DFT results

Q: What does r²SCAN give for an Au substitutional on Fe (Au_Fe) (next to 4 Co and 4 Fe) in Co2Fe7 in P-3m1, trigonal (1 of 28 replaced) (remark: doubtful)?
A: The ΔE_sub is 1.03 eV.

Task: estimate the vdW-DF3-opt2 result for a Be substitutional on Zn (Be_Zn) in ilmenite zinc tin trioxide (1 of 8 replaced) (remark: doubtful: it includes the strain energy of another functional's geometry).
Answer: ΔE_sub -1.46 eV

Q: What does mBEEF give for an Au substitutional on Si (Au_Si) in TaSi2 (tantalum disilicide) in P3212, trigonal (1 of 18 replaced) (remark: doubtful: it includes the strain energy of another functional's geometry)?
A: The ΔE_sub is 1.16 eV.

Task: estimate the GGA-PBEsol result for P substituting for O in rock-salt BaO in Fm-3m (1 in 16).
Answer: ΔE_sub 5.54 eV

Task: estimate the HSE result for Cd substituting for Al in HfGaAl2 in I4/mmm (1 in 18).
Answer: ΔE_sub 1.04 eV

Q: What does PET-OMAD-S (machine-learned potential) give for a Zn substitutional on Pd (Zn_Pd) (site 2 of 3) in Pd5Ir in P-6m2, hexagonal (1 of 45 replaced)?
A: The ΔE_sub is -1.34 eV.

Task: estimate the rev-vdW-DF2 result for a Te substitutional on Se (Te_Se) (next to 2 Ir and 1 Ni) in NiIrSe4 in C2/m, monoclinic (1 of 24 replaced) (remark: doubtful: it includes the strain energy of another functional's geometry).
Answer: ΔE_sub 0.42 eV

Q: What does HSE give for a Te substitutional on Se (Te_Se) in CuSc2Se in P21/m, monoclinic (1 of 8 replaced)?
A: The ΔE_sub is 1.37 eV.

Q: What does rVV10 give for a Se substitutional on Te (Se_Te) (site 4 of 6) in Ge3Bi2Te6 in Cm, monoclinic (1 of 18 replaced)?
A: The ΔE_sub is -0.34 eV.

Q: What does r²SCAN give for Ag substituting for Mg in MgSc2Ni in P4/mmm (1 in 8)?
A: The ΔE_sub is -0.24 eV.

Q: What does GGA-PBEsol give for Sn substituting for Bi in SrBi2Al2O7 in R32 (1 in 8)?
A: The ΔE_sub is 0.36 eV.

Q: What does PET-OMat-S (machine-learned potential) give for As substituting for Te in CsRbHgTe in F-43m (1 in 8)?
A: The ΔE_sub is 2.50 eV.

Task: estimate the r²SCAN result for V substituting for W in B2 WMo in Pm-3m (1 in 16).
Answer: ΔE_sub -0.57 eV

Task: estimate the HSE result for a Mn substitutional on Pd (Mn_Pd) in MnP-type palladium monosilicide in Pnma, orthorhombic (1 of 16 replaced) (remark: doubtful: it includes the strain energy of another functional's geometry).
Answer: ΔE_sub 2.29 eV

Q: What does r²SCAN give for In substituting for Sn (site 2 of 2) in MgSn3 in I4/mmm (1 in 24)?
A: The ΔE_sub is -0.30 eV.

Task: estimate the r2SCAN+SOC result for an As substitutional on Bi (As_Bi) in BiIn2Pt9 in P4/mmm, tetragonal (1 of 4 replaced) (remark: doubtful: it includes the strain energy of another functional's geometry).
Answer: ΔE_sub -0.16 eV

Task: estimate the TM result for a Pb substitutional on Sn (Pb_Sn) in SnCdPSb in P1, triclinic (1 of 10 replaced) (remark: doubtful: it includes the strain energy of another functional's geometry).
Answer: ΔE_sub 0.78 eV

Q: What does GGA-PBEsol give for a Cu substitutional on Pt (Cu_Pt) (site 1 of 4) in Pt8YLa3 in Cm, monoclinic (1 of 24 replaced)?
A: The ΔE_sub is 1.07 eV.

Task: estimate the HSE result for an As substitutional on P (As_P) in Y6SbP2Se3 in P-1, triclinic (1 of 6 replaced).
Answer: ΔE_sub 0.21 eV

Q: What does r²SCAN give for a Li substitutional on Sc (Li_Sc) in monoclinic wolframite scandium orthoniobate (1 of 8 replaced)?
A: The ΔE_sub is 9.37 eV.

Q: What does PBEsol+D3(BJ) give for a Sb substitutional on Cd (Sb_Cd) in ZnCd2O3 in Imm2, orthorhombic (1 of 10 replaced) (remark: doubtful: it includes the strain energy of another functional's geometry)?
A: The ΔE_sub is 0.05 eV.

Q: What does r2SCAN+D3(BJ) give for B substituting for C (site 2 of 2) in Si8C7Ge in F-43m (1 in 28)?
A: The ΔE_sub is 1.01 eV.

Task: estimate the DFT-LDA result for a B substitutional on N (B_N) in MAX-phase InZr2N (1 of 8 replaced) (remark: doubtful: it includes the strain energy of another functional's geometry).
Answer: ΔE_sub 2.91 eV

Q: What does HSE give for Ge substituting for In (site 1 of 5) in In5AlP4Sb2 in P1 (1 in 20) (remark: doubtful: it includes the strain energy of another functional's geometry)?
A: The ΔE_sub is 0.91 eV.

Task: estimate the MACE-MPA-0 (machine-learned potential) result for a Mg substitutional on Sc (Mg_Sc) in Ni2Sc in Fd-3m, cubic (1 of 8 replaced).
Answer: ΔE_sub 0.57 eV

Task: estimate the r²SCAN result for Zn substituting for Co in Heusler MnCo2Si in Fm-3m (1 in 16).
Answer: ΔE_sub 1.82 eV

Q: What does HSE06+D3(BJ) give for a Cl substitutional on Se (Cl_Se) (site 2 of 5) in Al4Ga4Te3Se5 in P3m1, trigonal (1 of 20 replaced) (remark: doubtful: it includes the strain energy of another functional's geometry)?
A: The ΔE_sub is 1.00 eV.

Q: What does r2SCAN+D3(BJ)-ATM+SOC give for a Ba substitutional on Sr (Ba_Sr) (9-fold site) in SrGe2 (strontium digermanide) in Pnma, orthorhombic (1 of 8 replaced)?
A: The ΔE_sub is 0.06 eV.

Q: What does MACE-MPA-0 (machine-learned potential) give for a Ge substitutional on In (Ge_In) (site 3 of 4) in Al4In4P7As in Pm, monoclinic (1 of 8 replaced)?
A: The ΔE_sub is 0.71 eV.

Task: estimate the r2SCAN+rVV10 result for an Al substitutional on Pt (Al_Pt) in CuPtZr4 in P4/mmm, tetragonal (1 of 4 replaced).
Answer: ΔE_sub 1.83 eV

Q: What does SCAN+rVV10 give for a Sc substitutional on Al (Sc_Al) in AlCo2Si2 in P-3m1, trigonal (1 of 9 replaced) (remark: doubtful: it includes the strain energy of another functional's geometry)?
A: The ΔE_sub is 0.77 eV.

Q: What does GGA-PBEsol give for a Sb substitutional on Se (Sb_Se) (site 4 of 8) in Zn3HgCd4Se8 in P3m1, trigonal (1 of 24 replaced)?
A: The ΔE_sub is 2.34 eV.